A neutral native iron interstitial in CaRuFeP₂ (space group I4̄m2, #119) (25-atom simulation cell, with respect to the elemental phases) was studied in DFT (r2SCAN) (remark: doubtful: it includes the strain energy of another functional's geometry), where its formation energy equals 3.41 eV.
Within DFT (PBEsol), a neutral Mg-on-Cu antisite (14-fold site) in Mg5RhCu4 (space group P4/mmm) (40-atom cell, from the pure elements) is found to have a formation energy of 0.41 eV.
A neutral Co vacancy in Co2Al3 (space group I4/mmm) (25-atom cell, Al-rich) was studied in DFT (LDA) (remark: doubtful: it includes the strain energy of another functional's geometry), where its formation energy equals -0.27 eV.
A neutral Sr interstitial in BaSr2Sc2O6 (space group I4/mmm) (33-atom cell, from the pure elements) was studied in DFT (r2SCAN), where its formation energy equals 4.84 eV.
A neutral Sr-on-Sb antisite in SrPdSb (space group P63/mmc) (24-atom cell, from the pure elements) was studied in MACE-MPA-0 (machine-learned potential), where its formation energy equals 2.17 eV.
A neutral rhodium antisite on the gold site (14-fold site) in Ca₄RhAu₃ (space group R3̄m, #166) (32-atom simulation cell, with respect to the elemental phases) was studied in DFT (PBEsol) (remark: doubtful), where its formation energy equals 0.91 eV.
Within DFT (PBEsol), a neutral F vacancy (site 1 of 4) in Cs2PaF7 (space group C2/c) (40-atom cell, from the pure elements) is found to have a formation energy of 4.16 eV.
The neutral chromium vacancy in MgCrGaS₄ (space group Imma, #74) (28-atom simulation cell, with respect to the elemental phases) was studied in r2SCAN+rVV10 (remark: doubtful: the run may have ended in a false, metastable or unconverged electronic or spin state), where its formation energy equals 6.51 eV.
The neutral silver vacancy in AgGaAl₅ (space group P4/mmm, #123) (28-atom simulation cell, with respect to the elemental phases) was studied in hybrid DFT (HSE06) (remark: doubtful: it includes the strain energy of another functional's geometry), where its formation energy equals 0.79 eV.
A neutral sulfur antisite on the palladium site in PdSnS (space group P2₁3, #198) (24-atom simulation cell, with respect to the elemental phases) was studied in MACE-MPA-0+D3(BJ) (machine-learned potential), where its formation energy equals 0.59 eV.
Within DFT (r2SCAN), the neutral indium vacancy (site 2 of 2) in Sc₃In₂Al₃N₈ (space group P2/m, #10) (32-atom simulation cell, with respect to the elemental phases) is found to have a formation energy of 5.01 eV.
The neutral ruthenium vacancy in CaRuB (space group P4/nmm, #129) (24-atom simulation cell, with respect to the elemental phases) was studied in hybrid DFT (HSE06) (remark: doubtful: it includes the strain energy of another functional's geometry), where its formation energy equals 3.40 eV.
Within MACE-MPA-0+D3(BJ) (machine-learned potential), the neutral gallium vacancy (next to 3 As and 1 P) in In₂GaPAs₂ (space group P3m1, #156) (48-atom simulation cell, with respect to the elemental phases) is found to have a formation energy of 2.70 eV.
A neutral V-on-Ir antisite (next to 8 Ir, 2 Rh and 2 V) in VIr6Rh (space group P4/mmm) (32-atom cell, from the pure elements) was studied in DFT (r2SCAN), where its formation energy equals -1.15 eV.
A neutral copper antisite on the silicon site (3-fold site) in Ca₂LaCu₄Si₄ (space group Immm, #71) (33-atom simulation cell, with respect to the elemental phases) was studied in hybrid DFT (HSE06) (remark: doubtful: it includes the strain energy of another functional's geometry), where its formation energy equals 1.27 eV.
A neutral Ca vacancy in Ca3TaNb3N8 (space group R-3m) (30-atom cell, from the pure elements) was studied in MACE-MPA-0 (machine-learned potential), where its formation energy equals 2.69 eV.
A neutral Sc vacancy in YScO2 (space group R-3m) (28-atom cell, from the pure elements) was studied in MACE-MPA-0 (machine-learned potential), where its formation energy equals 1.02 eV.
Within DFT (r2SCAN), a neutral Mg interstitial in Mg2La3Ga9 (space group C2/m) (28-atom cell, from the pure elements) is found to have a formation energy of 0.29 eV.
Within SevenNet-l3i5 (machine-learned potential), a neutral antimony antisite on the palladium site (12-fold site) in Pd₆SnSb₂ (space group P6̄2m, #189) (27-atom simulation cell, with respect to the elemental phases) is found to have a formation energy of 1.91 eV.
Within PET-OMat-S (machine-learned potential), a neutral Co vacancy in CoNiCu2 (space group P3m1) (36-atom cell, from the pure elements) is found to have a formation energy of 1.43 eV.
Within DFT (r2SCAN), a neutral As vacancy (site 1 of 2) in RbKPb2As2 (space group P3m1) (24-atom cell, from the pure elements) is found to have a formation energy of 1.65 eV.
A neutral silver antisite on the lead site (site 1 of 2) in LiAgPb₂Cl₆ (space group R3, #146) (40-atom simulation cell, with respect to the elemental phases) was studied in DFT (r2SCAN), where its formation energy equals 2.95 eV.
The neutral nickel vacancy in UNi₂P₂ (space group I4/mmm, #139) (25-atom simulation cell, with respect to the elemental phases) was studied in optPBE-vdW (remark: doubtful: it includes the strain energy of another functional's geometry), where its formation energy equals 0.53 eV.
Within r2SCAN+rVV10, neutral interstitial argon in Pb₂GeBr₆ (space group P3̄1m, #162) (27-atom simulation cell, with respect to the elemental phases) is found to have a formation energy of 0.87 eV.
A neutral native oxygen interstitial in Ba₂CuTeO₆ (space group I4/mmm, #139) (30-atom simulation cell, with respect to the elemental phases) was studied in MACE-MPA-0 (machine-learned potential), where its formation energy equals 0.88 eV.
The neutral copper vacancy in Ca₄IrCu (space group C2/c, #15) (24-atom simulation cell, with respect to the elemental phases) was studied in DFT (PBEsol), where its formation energy equals 0.11 eV.
Within hybrid DFT (HSE06), a neutral scandium antisite on the germanium site in Sc₂GeTe (space group R3̄m, #166) (28-atom simulation cell, with respect to the elemental phases) (remark: doubtful: it includes the strain energy of another functional's geometry) is found to have a formation energy of 4.61 eV.
Within PET-OMat-S (machine-learned potential), a neutral lanthanum antisite on the copper site in LaY₂Cu₂Al₇ (space group C2/m, #12) (36-atom simulation cell, with respect to the elemental phases) is found to have a formation energy of 3.06 eV.
Neutral interstitial oxygen in Zn₄S₃Te (space group P4̄m2, #115) (32-atom simulation cell, with respect to the elemental phases) was studied in r2SCAN-L (remark: doubtful: it includes the strain energy of another functional's geometry), where its formation energy equals -0.40 eV.
The neutral palladium vacancy (next to 8 Pd and 4 Sc) in MgScPd₆ (space group P4/mmm, #123) (32-atom simulation cell, with respect to the elemental phases) was studied in hybrid DFT (HSE06) (remark: doubtful: it includes the strain energy of another functional's geometry), where its formation energy equals 1.59 eV.
A neutral molybdenum antisite on the aluminum site (4-fold site) in MoCu₂Al₆ (space group P3̄m1, #164) (36-atom simulation cell, with respect to the elemental phases) was studied in MACE-MPA-0 (machine-learned potential), where its formation energy equals 1.00 eV.
Within BEEF-vdW, the neutral gallium vacancy (9-fold site) in Ag₆InGa₈ (space group R3̄, #148) (30-atom simulation cell, with respect to the elemental phases) (remark: doubtful: it includes the strain energy of another functional's geometry) is found to have a formation energy of 0.03 eV.